DFT results

compound & space group & case & method & remark & result \\
\hline
cubic GeAs₄Se₈ & F4̄3m, cubic & hole carriers & r2SCAN+SOC & The undoped crystal's own electrons and holes change the coefficient by 10 μV/K or more up to 10¹⁸ per cm³ at 600 K and up to 10¹⁹ at 900 K, and the second set's often at heavier doping and lower temperature too. Those values, of which some even have their sign reversed, hang on the gap, and on giving electrons and holes the same relaxation time. r2SCAN usually makes a gap too narrow. HSE06 gives these bands a gap of 0.85 eV & Seebeck coefficient S at T = 600 K and doping concentration 1e+18 cm⁻³ 275 μV K⁻¹; Seebeck coefficient S at T = 600 K and doping concentration 1e+19 cm⁻³ 473 μV K⁻¹; Seebeck coefficient S at T = 600 K and doping concentration 1e+20 cm⁻³ 286 μV K⁻¹; Seebeck coefficient S at T = 600 K and doping concentration 1e+21 cm⁻³ 108 μV K⁻¹ \\
pyrochlore Bi2Sn2O7 & Fd-3m & electrons & HSE06+SOC & - & Seebeck coefficient S at T = 600 K and doping concentration 1e+18 cm⁻³ -500 μV K⁻¹; Seebeck coefficient S at T = 600 K and doping concentration 1e+19 cm⁻³ -306 μV K⁻¹; Seebeck coefficient S at T = 600 K and doping concentration 1e+20 cm⁻³ -145 μV K⁻¹; Seebeck coefficient S at T = 600 K and doping concentration 1e+21 cm⁻³ -98 μV K⁻¹ \\
monoclinic HfSe₃ & P2₁/m, monoclinic & conduction-band electrons & r2SCAN+SOC & The undoped crystal's own electrons and holes change the coefficient by 10 μV/K or more up to 10¹⁹ per cm³ at 600 K and up to 10²⁰ at 900 K, and the second set's often at heavier doping and lower temperature too. Those values hang on the gap, and on giving electrons and holes the same relaxation time. r2SCAN usually makes a gap too narrow. HSE06 gives these bands a gap of 0.79 eV & Seebeck coefficient S at T = 600 K and doping concentration 1e+18 cm⁻³ -310 μV K⁻¹; Seebeck coefficient S at T = 600 K and doping concentration 1e+19 cm⁻³ -433 μV K⁻¹; Seebeck coefficient S at T = 600 K and doping concentration 1e+20 cm⁻³ -262 μV K⁻¹; Seebeck coefficient S at T = 600 K and doping concentration 1e+21 cm⁻³ -96 μV K⁻¹ \\
claudetite I (As₂O₃) & - & conduction-band electrons & HSE06+SOC & - & Seebeck coefficient S at T = 600 K and doping concentration 1e+18 cm⁻³ -639 μV K⁻¹; Seebeck coefficient S at T = 600 K and doping concentration 1e+19 cm⁻³ -441 μV K⁻¹; Seebeck coefficient S at T = 600 K and doping concentration 1e+20 cm⁻³ -249 μV K⁻¹; Seebeck coefficient S at T = 600 K and doping concentration 1e+21 cm⁻³ -95 μV K⁻¹ \\
tetragonal As₂O₅ & - & hole carriers & HSE06+SOC & The holes are so heavy that they may hop rather than move in bands, which the calculation assumes & Seebeck coefficient S at T = 600 K and doping concentration 1e+18 cm⁻³ 765 μV K⁻¹; Seebeck coefficient S at T = 600 K and doping concentration 1e+19 cm⁻³ 567 μV K⁻¹; Seebeck coefficient S at T = 600 K and doping concentration 1e+20 cm⁻³ 370 μV K⁻¹; Seebeck coefficient S at T = 600 K and doping concentration 1e+21 cm⁻³ 179 μV K⁻¹ \\
ZnScRhO4 & Imma & holes & HSE06+SOC & - & Seebeck coefficient S at T = 600 K and doping concentration 1e+18 cm⁻³ 703 μV K⁻¹; Seebeck coefficient S at T = 600 K and doping concentration 1e+19 cm⁻³ 506 μV K⁻¹; Seebeck coefficient S at T = 600 K and doping concentration 1e+20 cm⁻³ 312 μV K⁻¹; Seebeck coefficient S at T = 600 K and doping concentration 1e+21 cm⁻³ 146 μV K⁻¹ \\
tetragonal BiGaO₃ & P4mm, tetragonal & conduction-band electrons & r2SCAN+SOC & - & Seebeck coefficient S at T = 600 K and doping concentration 1e+18 cm⁻³ -467 μV K⁻¹; Seebeck coefficient S at T = 600 K and doping concentration 1e+19 cm⁻³ -272 μV K⁻¹; Seebeck coefficient S at T = 600 K and doping concentration 1e+20 cm⁻³ -106 μV K⁻¹ \\
hexagonal La₃ZnAlS₇ & P6₃, hexagonal & hole carriers & HSE06+SOC & - & Seebeck coefficient S at T = 600 K and doping concentration 1e+18 cm⁻³ 649 μV K⁻¹; Seebeck coefficient S at T = 600 K and doping concentration 1e+19 cm⁻³ 451 μV K⁻¹; Seebeck coefficient S at T = 600 K and doping concentration 1e+20 cm⁻³ 259 μV K⁻¹; Seebeck coefficient S at T = 600 K and doping concentration 1e+21 cm⁻³ 99 μV K⁻¹ \\